[r2SCAN] HfO2: monoclinic HfO2 with 1 C and 4 H added, in charge state +2, structure df7f60: energy relative to the initial configuration = -5.55 eV